At the DFT-r2SCAN level, KNaGeO3 (Pna21) (remark: signs depend on the cell's orientation) shows a piezoelectric coefficient d15 of -6.9 pC/N, a piezoelectric coefficient d24 of 2.8 pC/N, a piezoelectric coefficient d31 of 1.4 pC/N, a piezoelectric coefficient d32 of 7.0 pC/N and a piezoelectric coefficient d33 of -17.3 pC/N. According to DFT-r2SCAN, Sr2GeO4 (#70) (at a temperature of 600 K) has a median free path ℓ of the phonons that carry heat of 16 nm, a median group velocity of heat-carrying phonons of 2.7 km s⁻¹ and a median lifetime of heat-carrying phonons of 4.8 ps.